Cu<sub>5</sub>Ni<sub>2</sub> (R-3m, #166)
functional: EAM (force field)
arithmetic mean of the Voigt and Reuss shear moduli: 60.61 GPa
E<sub>VRH</sub>: 158.8 GPa
elastic stiffness constant C<sub>11</sub>: 248.2 GPa
elastic stiffness constant C<sub>12</sub>: 99.63 GPa
elastic stiffness constant C<sub>13</sub>: 77.22 GPa
elastic stiffness constant C<sub>33</sub>: 249.7 GPa

Rb2PdH6 (Fm-3m)
functional: SOGGA
arithmetic mean of the Voigt and Reuss shear moduli: 7.36 GPa
E<sub>VRH</sub>: 19.01 GPa
elastic stiffness constant C<sub>11</sub>: 24.82 GPa
elastic stiffness constant C<sub>12</sub>: 10.45 GPa
elastic stiffness constant C<sub>44</sub>: 7.47 GPa

AgNCO (Cmcm)
functional: rVV10
arithmetic mean of the Voigt and Reuss shear moduli: 5.64 GPa
E<sub>VRH</sub>: 15.59 GPa
Poisson's ratio (Hill): 0.381

Zn<sub>5</sub>HgS<sub>5</sub>Se (P3m1, #156)
functional: PET-MAD-S 1.6 (machine-learned potential)
arithmetic mean of the Voigt and Reuss shear moduli: 27.41 GPa
E<sub>VRH</sub>: 72.54 GPa
elastic stiffness constant C<sub>11</sub>: 104.3 GPa
elastic stiffness constant C<sub>12</sub>: 50.72 GPa
elastic stiffness constant C<sub>13</sub>: 43.54 GPa
elastic stiffness constant C<sub>33</sub>: 132.4 GPa

MgPbSeTe (Pmm2)
functional: PBEsol
arithmetic mean of the Voigt and Reuss shear moduli: 21.89 GPa
E<sub>VRH</sub>: 54.41 GPa
Poisson's ratio (Hill): 0.243
longitudinal wave velocity of the polycrystalline aggregate: 3.216 km/s
v<sub>t</sub> (polycrystal): 1.874 km/s
Debye characteristic temperature from elastic data: 201.0 K

Au<sub>4</sub>Zr (I4/m, #87)
functional: PET-OMAD-S (machine-learned potential)
arithmetic mean of the Voigt and Reuss shear moduli: 40.75 GPa
E<sub>VRH</sub>: 112.2 GPa
elastic stiffness constant C<sub>11</sub>: 182.1 GPa
elastic stiffness constant C<sub>12</sub>: 136.1 GPa
elastic stiffness constant C<sub>13</sub>: 135.8 GPa
elastic stiffness constant C<sub>33</sub>: 184.8 GPa

RhMnCaP<sub>2</sub> (I-4m2, #119)
functional: MACE-MPA-0 (machine-learned potential)
arithmetic mean of the Voigt and Reuss shear moduli: 61.00 GPa
E<sub>VRH</sub>: 148.2 GPa
elastic stiffness constant C<sub>11</sub>: 210.5 GPa
elastic stiffness constant C<sub>12</sub>: 43.49 GPa
elastic stiffness constant C<sub>13</sub>: 52.63 GPa
elastic stiffness constant C<sub>33</sub>: 101.5 GPa

ScBa<sub>2</sub>Se<sub>4</sub> (I4/mmm, #139)
functional: SevenNet-l3i5 (machine-learned potential)
arithmetic mean of the Voigt and Reuss shear moduli: 11.48 GPa
E<sub>VRH</sub>: 31.25 GPa
elastic stiffness constant C<sub>11</sub>: 69.72 GPa
elastic stiffness constant C<sub>12</sub>: 17.13 GPa
elastic stiffness constant C<sub>13</sub>: 23.59 GPa
elastic stiffness constant C<sub>33</sub>: 70.07 GPa

CrMgRbI<sub>6</sub> (P312, #149)
functional: PET-OMat-S (machine-learned potential)
arithmetic mean of the Voigt and Reuss shear moduli: 5.57 GPa
E<sub>VRH</sub>: 14.31 GPa
elastic stiffness constant C<sub>11</sub>: 25.66 GPa
elastic stiffness constant C<sub>12</sub>: 9.83 GPa
elastic stiffness constant C<sub>13</sub>: 6.79 GPa
elastic stiffness constant C<sub>33</sub>: 11.42 GPa

NiPrSi (P4/nmm, #129)
functional: PET-OMat-S (machine-learned potential)
arithmetic mean of the Voigt and Reuss shear moduli: 33.33 GPa
E<sub>VRH</sub>: 85.66 GPa
elastic stiffness constant C<sub>11</sub>: 137.8 GPa
elastic stiffness constant C<sub>12</sub>: 25.00 GPa
elastic stiffness constant C<sub>13</sub>: 52.63 GPa
elastic stiffness constant C<sub>33</sub>: 74.39 GPa

PuB6 (P4/mmm)
functional: SevenNet-l3i5 (machine-learned potential)
arithmetic mean of the Voigt and Reuss shear moduli: 53.05 GPa
E<sub>VRH</sub>: 146.3 GPa
Poisson's ratio (Hill): 0.379
longitudinal wave velocity of the polycrystalline aggregate: 6.070 km/s
v<sub>t</sub> (polycrystal): 2.679 km/s
Debye characteristic temperature from elastic data: 419.1 K

MnCd<sub>3</sub>S<sub>3</sub>Se (P4/mmm, #123)
functional: PET-OMat-S (machine-learned potential)
remark: not the ground state
arithmetic mean of the Voigt and Reuss shear moduli: 33.84 GPa
E<sub>VRH</sub>: 87.65 GPa
elastic stiffness constant C<sub>11</sub>: 118.7 GPa
elastic stiffness constant C<sub>12</sub>: 47.92 GPa
elastic stiffness constant C<sub>13</sub>: 46.67 GPa
elastic stiffness constant C<sub>33</sub>: 121.3 GPa

GdNb2Al4 (I4/mmm)
functional: PET-OMat-S (machine-learned potential)
arithmetic mean of the Voigt and Reuss shear moduli: 68.05 GPa
E<sub>VRH</sub>: 166.2 GPa
elastic stiffness constant C<sub>11</sub>: 195.6 GPa
elastic stiffness constant C<sub>12</sub>: 64.26 GPa
elastic stiffness constant C<sub>13</sub>: 57.86 GPa
elastic stiffness constant C<sub>33</sub>: 151.0 GPa

CuPt<sub>2</sub>Ta (P4/mmm, #123)
functional: PET-OMat-S (machine-learned potential)
arithmetic mean of the Voigt and Reuss shear moduli: 74.33 GPa
E<sub>VRH</sub>: 197.8 GPa
elastic stiffness constant C<sub>11</sub>: 304.1 GPa
elastic stiffness constant C<sub>12</sub>: 120.5 GPa
elastic stiffness constant C<sub>13</sub>: 166.2 GPa
elastic stiffness constant C<sub>33</sub>: 240.9 GPa

Pd<sub>2</sub>Sb (Cmc2<sub>1</sub>, #36)
functional: MACE-MPA-0 (machine-learned potential)
arithmetic mean of the Voigt and Reuss shear moduli: 32.65 GPa
E<sub>VRH</sub>: 89.56 GPa
Poisson's ratio (Hill): 0.372
longitudinal wave velocity of the polycrystalline aggregate: 3.950 km/s
v<sub>t</sub> (polycrystal): 1.785 km/s
Debye characteristic temperature from elastic data: 228.3 K

Mn3FeNi4 (P2/m)
functional: PET-OMat-S (machine-learned potential)
arithmetic mean of the Voigt and Reuss shear moduli: 49.14 GPa
E<sub>VRH</sub>: 132.7 GPa
Poisson's ratio (Hill): 0.350
longitudinal wave velocity of the polycrystalline aggregate: 5.205 km/s
v<sub>t</sub> (polycrystal): 2.503 km/s
Debye characteristic temperature from elastic data: 365.4 K